First-principles data

crystal & system & method & remark & result \\
\hline
the aqueous cleavage of the Si-O bond of Si(CH3)(OH)2-OSi(OH)3 (a cluster model of a low-k organosilicate) by OH⁻ with N(CH3)4⁺ & 3 further explicit waters, etchant at 1 mol/L, its parts already together, associative path & ωB97M-V/SMD//B3LYP-D4 & this method missed its lab check & G(reactant complex) − G(separated reactants) at 25 °C -32.1 kJ/mol; relative Gibbs energy of TS1 (Si-O formation, 25 °C, separated reactants taken as zero) 28.8 kJ/mol; ΔG of the adduct intermediate with respect to the separate reactants at 25 °C 13.2 kJ/mol; ΔG(isolated reactants → transition state 2) for cleavage of the Si–O bond at 25 °C 32.9 kJ/mol; free energy of the product complex with respect to the isolated reactants at 25 °C -19.6 kJ/mol \\
aqueous Si(OSiH3)2(OH)-OH + H2PO4⁻ reaction (Si–O cleavage, SiO2 cluster model) & 3 further explicit waters, etchant at 1 mol/L, associative path & PBE0-D3(BJ)/SMD//B3LYP-D4 & this method missed its lab check & G(reactant complex) − G(separated reactants) at 25 °C 3.7 kJ/mol; relative Gibbs energy of TS1 (Si-O formation, 25 °C, separated reactants taken as zero) 36.1 kJ/mol; free-energy difference at 25 °C (first intermediate, an adduct, minus separated reactants) 32.9 kJ/mol; Gibbs energy ΔG of transition state 2 (transfer of hydrogen) relative to the infinitely separated reactants at 25 °C 44.2 kJ/mol; second-intermediate free energy referenced to the free reactants (adduct, 25 °C) 43.8 kJ/mol; relative Gibbs energy of TS3 (Si-O scission, 25 °C, separated reactants = 0) 46.1 kJ/mol \\
the aqueous cleavage of the Si-N bond of Si(NH2)3-NH2 (a cluster model of silicon nitride) by OH⁻ & 4 further explicit waters, etchant at 1 mol/L, associative path & ωB97M-V/SMD//B3LYP-D4 & this method missed its lab check & G(reactant complex) − G(separated reactants) at 25 °C 25.3 kJ/mol; relative Gibbs energy of TS1 (Si-O formation, 25 °C, separated reactants taken as zero) 60.9 kJ/mol; free-energy difference at 25 °C (first intermediate, an adduct, minus separated reactants) 39.1 kJ/mol; second-intermediate free energy referenced to the free reactants (adduct, 25 °C) 12.0 kJ/mol; relative Gibbs energy of TS3 (Si-N scission, 25 °C, separated reactants = 0) 15.0 kJ/mol; free energy of the product complex with respect to the isolated reactants at 25 °C -46.9 kJ/mol \\
wet-etch step in which aqueous H2PO4⁻ breaks the Si-O bond of the SiGe oxide model Si(OH)3-OGe(OH)3 & 3 further explicit waters, etchant at 1 mol/L, associative path & PBE0-D3(BJ)/SMD//B3LYP-D4 & this method missed its lab check & G(reactant complex) − G(separated reactants) at 25 °C -16.7 kJ/mol; relative Gibbs energy of TS1 (Si-O formation, 25 °C, separated reactants taken as zero) 26.3 kJ/mol; ΔG of the adduct intermediate with respect to the separate reactants at 25 °C 17.7 kJ/mol; free energy of the second transition state (Si–O bond breaking and 2 hydrogen transfers) with respect to the isolated reactants at 25 °C 49.4 kJ/mol; free energy of the product complex with respect to the isolated reactants at 25 °C -11.3 kJ/mol \\
Ge–O scission reaction between HCl and a water-solvated germanium silicate cluster (GeF3-OSi(OH)3) & 3 further explicit waters, etchant at 1 mol/L, its parts already together, associative path & r2SCAN-D4/SMD//B3LYP-D4 & this method missed its lab check & G(reactant complex) − G(separated reactants) at 25 °C 11.1 kJ/mol; free-energy difference at 25 °C (first intermediate, an adduct, minus separated reactants) -38.1 kJ/mol; ΔG(separated reactants → transition state 2) for forming the Ge–O bond at 25 °C -19.9 kJ/mol; second-intermediate free energy referenced to the free reactants (adduct, 25 °C) -36.7 kJ/mol; G(INT3, adduct) − G(separated reactants) at 25 °C -42.9 kJ/mol; relative Gibbs energy of intermediate 4 (adduct, 25 °C, separated reactants taken as zero) -24.5 kJ/mol \\
the aqueous cleavage of the Ge-O bond of Ge(OH)-OGeOH (a cluster model of GeO) by H3PO4 & 3 further explicit waters, etchant at 1 mol/L, associative path & ωB97M-V/SMD//B3LYP-D4 & this method missed its lab check & G(reactant complex) − G(separated reactants) at 25 °C 16.3 kJ/mol; free-energy difference at 25 °C (first intermediate, an adduct, minus separated reactants) -12.0 kJ/mol; second-intermediate free energy referenced to the free reactants (adduct, 25 °C) -18.6 kJ/mol; free energy of the product complex with respect to the isolated reactants at 25 °C -13.7 kJ/mol \\
aqueous-phase oxidation of InCl2(H2O)-NH2 (a model cluster for InN) with Br2 at the In-N bond & 3 further explicit waters, etchant at 1 mol/L, multistep oxidation & r2SCAN-D4/SMD//B3LYP-D4 & this method missed its lab check; includes the metal's uptake of water; the metal may hold too few waters & G(reactant complex) − G(separated reactants) at 25 °C 1.2 kJ/mol; Gibbs energy of the first intermediate relative to the separated reactants, with the bond whole and no new group other than water on the metal, 25 °C -13.8 kJ/mol; Gibbs energy of intermediate II relative to the separated reactants, post-oxidant-cleavage, bond intact, no new non-water group on the metal, 25 °C -18.5 kJ/mol; Gibbs free energy of TS3 (In-Br bond formation) relative to the separated reactants at 25 °C 7.7 kJ/mol; Gibbs energy of the third intermediate relative to the separated reactants (with the bond whole and a new group other than water on the metal after the oxidant has split, 25 °C) -27.1 kJ/mol; Gibbs free energy of the fourth transition state (In-N bond cleavage) relative to the separated reactants at 25 °C 2.2 kJ/mol \\
aqueous cleavage of the Si-O bond of Si(OH)3-OAs(OH)2 (a cluster model of arsenic-doped oxide) by OH⁻ with N(CH3)4⁺ & 3 further explicit waters, etchant at 1 mol/L, its parts already together, associative path & r2SCAN-D4/SMD//B3LYP-D4 & this method missed its lab check & G(reactant complex) − G(separated reactants) at 25 °C -30.9 kJ/mol; Gibbs free energy of the first transition state (Si-O bond formation and H transfer) relative to the separated reactants at 25 °C 12.5 kJ/mol; ΔG of the adduct intermediate with respect to the separate reactants at 25 °C 2.7 kJ/mol; ΔG(isolated reactants → transition state 2) for cleavage of the Si–O bond at 25 °C 10.9 kJ/mol; free energy of the product complex with respect to the isolated reactants at 25 °C -28.1 kJ/mol \\
the aqueous cleavage of the Si-O bond of Si(OH)F2-OSiH3 (a cluster model of SiO2) by OH⁻ & 4 further explicit waters, etchant at 1 mol/L, associative path & LC-ωPBE-D3(BJ)/SMD//B3LYP-D4 & this method missed its lab check & G(reactant complex) − G(separated reactants) at 25 °C -37.6 kJ/mol; Gibbs free energy of the first transition state (Si-O bond formation and H transfer) relative to the separated reactants at 25 °C 15.3 kJ/mol; free-energy difference at 25 °C (first intermediate, an adduct, minus separated reactants) 13.6 kJ/mol; second-intermediate free energy referenced to the free reactants (adduct, 25 °C) -54.4 kJ/mol; relative Gibbs energy of TS3 (Si-O scission, 25 °C, separated reactants = 0) 12.9 kJ/mol; free energy of the product complex with respect to the isolated reactants at 25 °C -27.8 kJ/mol \\
breaking of the Sc-N bond in a cluster model of ScN, ScF2(H2O)-NHSc(OH)2(H2O), on reaction with H3PO4 in the aqueous phase & 3 further explicit waters, etchant at 1 mol/L, a path on which the metal first binds the new group & ωB97M-V/SMD//B3LYP-D4 & this method missed its lab check; includes the metal's uptake of water; the metal may hold too few waters; forms with a further bridge, which can be much lower, were left out & G(reactant complex) − G(separated reactants) at 25 °C -124.0 kJ/mol; relative Gibbs energy of TS1 (Sc-O formation, 25 °C, separated reactants taken as zero) -112.7 kJ/mol; Gibbs free energy change from the separated reactants to the bond-intact intermediate bearing a new non-water ligand on the metal center at 25 °C -157.8 kJ/mol; free energy of the second transition state (Sc–N bond breaking and hydrogen transfer) with respect to the isolated reactants at 25 °C -97.1 kJ/mol; free energy of the product complex with respect to the isolated reactants at 25 °C -199.3 kJ/mol \\
cleavage of the W–O bond by aqueous Cl⁻ in the WO2(OH)-OWO2OH cluster model of WO3 & 3 further explicit waters, etchant at 1 mol/L, a path on which the metal first binds the new group & ωB97M-V/SMD//B3LYP-D4 & this method missed its lab check; includes the metal's uptake of water; the metal may hold too few waters; forms with a further bridge, which can be much lower, were left out & G(reactant complex) − G(separated reactants) at 25 °C -43.4 kJ/mol; relative Gibbs energy of TS1 (W-Cl formation, 25 °C, separated reactants taken as zero) -40.3 kJ/mol; Gibbs free energy change from the separated reactants to the bond-intact intermediate bearing a new non-water ligand on the metal center at 25 °C -51.0 kJ/mol; free energy of the product complex with respect to the isolated reactants at 25 °C -9.5 kJ/mol \\
the aqueous oxidation of the Si-H bond of SiH2(GeH3)-H (a cluster model of SiGe) by H2O2 with NH3 & 3 further explicit waters, etchant at 1 mol/L, its parts already together, multistep oxidation & PBE0-D3(BJ)/SMD//B3LYP-D4 & this method missed its lab check & G(reactant complex) − G(separated reactants) at 25 °C 25.3 kJ/mol; relative Gibbs energy of TS1 (Si-O formation, 25 °C, separated reactants taken as zero) 58.7 kJ/mol; ΔG of the adduct intermediate with respect to the separate reactants at 25 °C 54.7 kJ/mol; Gibbs free energy of TS2 (H–O bond formation, Si–H and O–O bond cleavage) relative to the separated reactants at 25 °C 95.7 kJ/mol; free energy of the product complex with respect to the isolated reactants at 25 °C -392.3 kJ/mol \\
Ga–O bond cleavage in GaCl2(H2O)-OGa(OH)2(H2O) (a cluster model of Ga2O3) by HF together with H3O⁺ in aqueous solution & 3 further explicit waters, etchant at 1 mol/L, its parts already together, a path on which the metal first binds the new group & ωB97M-V/SMD//B3LYP-D4 & this method missed its lab check; includes the metal's uptake of water; the metal may hold too few waters; forms with a further bridge, which can be much lower, were left out & G(reactant complex) − G(separated reactants) at 25 °C -50.6 kJ/mol; relative Gibbs energy of TS1 (Ga-F formation, 25 °C, separated reactants taken as zero) -35.1 kJ/mol; Gibbs free energy change from the separated reactants to the bond-intact intermediate bearing a new non-water ligand on the metal center at 25 °C -56.3 kJ/mol; free energy of the product complex with respect to the isolated reactants at 25 °C -45.2 kJ/mol \\
Si–Si bond of the Si cluster SiH(OH)2–SiH3 oxidized by aqueous CH3C(O)OOH in the presence of HF & 3 further explicit waters, etchant at 1 mol/L, its parts already together, multistep oxidation & ωB97M-V/C-PCM//B3LYP-D4 & this method missed its lab check & G(reactant complex) − G(separated reactants) at 25 °C 18.3 kJ/mol; free-energy difference at 25 °C (first intermediate, an adduct, minus separated reactants) 68.8 kJ/mol; second-intermediate free energy referenced to the free reactants (adduct, 25 °C) 34.6 kJ/mol; Gibbs energy of the third transition state relative to the separated reactants (2 Si-O bonds form, Si-Si breaks and O-O breaks, 25 °C) 67.0 kJ/mol; free energy of the product complex with respect to the isolated reactants at 25 °C -538.9 kJ/mol \\
aqueous-phase oxidation of the Si-Si bond of SiH(OSiH3)2-SiH3 (Si native-oxide cluster model) by H2O2 + HF & 3 further explicit waters, etchant at 1 mol/L, its parts already together, one-step oxidation & ωB97M-V/C-PCM//B3LYP-D4 & this method missed its lab check & G(reactant complex) − G(separated reactants) at 25 °C 39.0 kJ/mol; Gibbs free energy of activation from the separated reactants, 2 × Si–O formed, Si–Si and O–O broken, 4 H transferred, T = 25 °C 122.7 kJ/mol; free energy of the product complex with respect to the isolated reactants at 25 °C -524.7 kJ/mol \\
aqueous oxidation of the Si-Si bond of SiH(OSiH3)(SiH3)-SiH3 (a cluster model of silicon's native oxide) by peracetic acid with HF & 3 further explicit waters, etchant at 1 mol/L, its parts already together, multistep oxidation & ωB97M-V/C-PCM//B3LYP-D4 & this method missed its lab check & G(reactant complex) − G(separated reactants) at 25 °C 32.5 kJ/mol; first transition-state Gibbs energy referenced to infinitely separated reactants (silicon–oxygen bond formation and 3 hydrogen transfers, 25 °C) 93.9 kJ/mol; ΔG of the adduct intermediate with respect to the separate reactants at 25 °C 87.3 kJ/mol; ΔG(TS2) vs. separated reactants (Si–O formation, Si–Si and O–O scission, H transfer, 25 °C) 100.1 kJ/mol; free energy of the product complex with respect to the isolated reactants at 25 °C -504.9 kJ/mol \\